Calculated properties

wurtzite GaN in P63mc, #186, (S_N–V_N) defect complex, N↑ − N↓ equivalent to 0 μB at q = +2 and 1 μB at q = +1; DFT (r2SCAN) (remark: the pair isn't bound at some charges; such barriers missed their lab check, and real ones can be far lower); classical barrier to electron trapping by the defect in charge state +2, from configuration-coordinate curves: 0.00 eV; ΔEb for e⁻ capture (Marcus), initial charge state +2: 0.00 eV; classical barrier for hole capture at charge state +1 (configuration-coordinate diagram): 0.44 eV; Marcus hole-capture barrier, q = +1: 0.42 eV
rutile TiO2, point defect Fe_Ti, N↑ − N↓ equivalent to 3 μB at q = +1 and 4 μB at q = 0; DD-r2SCAN (remark: one charge is never the lowest (negative U); the spin is unsure; depends on the cell's size; the host also self-traps holes; from an extrapolated curve; such barriers missed their lab check, and real ones can be far lower); classical barrier for hole capture at charge state 0 (configuration-coordinate diagram): 0.07 eV; Marcus hole-capture barrier, q = 0: 0.08 eV
monoclinic ZrO2 in P21/c, #14, point defect Zr_i, N↑ − N↓ equivalent to 1 μB at q = +3 and 0 μB at q = +2; DFT (r2SCAN) (remark: the host also self-traps holes; such barriers missed their lab check, and real ones can be far lower); classical barrier for hole capture at charge state +2 (configuration-coordinate diagram): 1.65 eV; Marcus hole-capture barrier, q = +2: 1.68 eV
c-Si, (Pt_Si–F_i) defect complex, net spin moment: 0 μB for charge +1, 1 μB for charge 0, metastable defect configuration for charge +1; hybrid DFT (HSE06) (remark: from an extrapolated curve; such barriers missed their lab check, and real ones can be far lower); classical barrier to electron trapping by the defect in charge state +1, from configuration-coordinate curves: 0.46 eV; classical barrier for hole capture at charge state 0 (configuration-coordinate diagram): 0.51 eV
β-Ga2O3 in C2/m, Ca on Ga's site, on the Ga site with 6 O neighbours at a mean 2.00 Å, net spin 2 μB at charge +1 and 1 μB at charge 0, in a metastable form at charge 0; HISS (remark: the host also self-traps holes; such barriers missed their lab check, and real ones can be far lower); classical barrier for hole capture at charge state 0 (configuration-coordinate diagram): 0.02 eV; Marcus hole-capture barrier, q = 0: 0.02 eV
HfZrO4 in Pc, #7, point defect C_O, O position, neighbour shell 2 Hf + 2 Zr averaging 2.19 Å, spin moment 0 μB at q = +4, 1 μB at q = +3, metastable at q = +4; DFT (r2SCAN) (remark: it has rearranged away from the named sites; from an extrapolated curve; such barriers missed their lab check, and real ones can be far lower); classical barrier to electron trapping by the defect in charge state +4, from configuration-coordinate curves: 0.59 eV
alpha-Al2O3, point defect C_Al, net spin moment: 0 μB for charge -1, 1 μB for charge -2, metastable defect configuration for charge -1; DFT (r2SCAN) (remark: it has rearranged away from the named sites; one charge is never the lowest (negative U); one vibration describes it poorly; such barriers missed their lab check, and real ones can be far lower); classical barrier to electron trapping by the defect in charge state -1, from configuration-coordinate curves: 0.04 eV; ΔEb for e⁻ capture (Marcus), initial charge state -1: 0.01 eV; Marcus hole-capture barrier, q = -2: 0.64 eV
4H-SiC in P63mc, B on Si's site next to Mg on Si's site, on the quasi-cubic site of Si and the quasi-cubic site of Si, net spin 3 μB at charge 0 and 2 μB at charge -1, in a metastable form at charge -1; DFT (r2SCAN) (remark: the spin is unsure; from an extrapolated curve; such barriers missed their lab check, and real ones can be far lower); classical barrier for hole capture at charge state -1 (configuration-coordinate diagram): 0.07 eV
α-quartz SiO2 in P3221, Ag on Si's site, net spin 0 μB at charge -1 and 1 μB at charge -2; hybrid DFT (HSE06) (remark: a lower electronic state was found; one vibration describes it poorly; such barriers missed their lab check, and real ones can be far lower); classical barrier to electron trapping by the defect in charge state -1, from configuration-coordinate curves: 1.74 eV; ΔEb for e⁻ capture (Marcus), initial charge state -1: 0.66 eV; Marcus hole-capture barrier, q = -2: 1.89 eV
wurtzite AlN in P63mc, #186, point defect Se_N, N↑ − N↓ equivalent to 0 μB at q = +1 and 1 μB at q = 0; DD-r2SCAN (remark: from an extrapolated curve; such barriers missed their lab check, and real ones can be far lower); classical barrier to electron trapping by the defect in charge state +1, from configuration-coordinate curves: 0.03 eV; ΔEb for e⁻ capture (Marcus), initial charge state +1: 0.03 eV